Computed values

When AlScN$_{2}$ (space group Pmmn, no. 59) is calculated with DFT (LDA) (remark: doubtful), the static dielectric constant is 41.3.
When NaH (space group Fm-3m) is calculated with DFT (PBEsol), the static dielectric constant is 9.5.
When AlGaP$_{2}$ (space group R3m, no. 160) is calculated with DFT (PBE), the static dielectric constant is 11.6.
We ran DFT (LDA) on Ti$_{2}$Sc$_{2}$O$_{7}$ (space group C2/m, no. 12) and found that its static dielectric constant is 15.1.
When barium orthostannate (Ba$_{2}$SnO$_{4}$) (space group Pbam, no. 55) is calculated with DFT (PBE), the static dielectric constant is 17.3.
When calcium magnesium nitride (CaMg$_{2}$N$_{2}$) (space group P$\bar{3}$m1, no. 164) is calculated with DFT (r2SCAN), the static dielectric constant is 15.6.
When SbAsI$_{6}$ (space group R3, no. 146) is calculated with PBE+D3(BJ), the static dielectric constant is 17.8.
When stibnite-type bismuth(III) sulfide is calculated with DFT (r2SCAN), the static dielectric constant is 63.8. Measurements on it find a static permittivity of 100 (single crystal).
We ran DFT (PBE) on Ti$_{2}$HfSi$_{3}$C$_{6}$ (space group P31m, no. 157) (remark: doubtful) and found that its static dielectric constant is 20.9.
We ran DFT (PBEsol) on InY$_{3}$O$_{6}$ (space group Pc, no. 7) and found that its static dielectric constant is 19.4.
We ran DFT (PBE) on Al$_{4}$P$_{3}$As (space group I2$_{1}$2$_{1}$2$_{1}$, no. 24) and found that its static dielectric constant is 10.7.
When Al3PAs2 (space group I-4m2) is calculated with DFT (PBEsol), the static dielectric constant is 11.2.
We ran DFT (PBEsol) on Cu$_{4}$I$_{3}$Br (space group P$\bar{4}$3m, no. 215) (remark: doubtful: differences from other cells or methods may come from unequal k-meshes, smearings or other settings) and found that its static dielectric constant is 8.4.
We ran DFT (PBEsol) on rhombohedral cadmium metastannate (remark: doubtful) and found that its static dielectric constant is 12.5.
We ran DFT (PBEsol) on Ge$_{3}$Si$_{3}$N$_{8}$ (space group P31c, no. 159) and found that its static dielectric constant is 8.8.
When GaInCdSe$_{4}$ (space group P222, no. 16) is calculated with DFT (PBEsol) (remark: doubtful), the static dielectric constant is 11.6.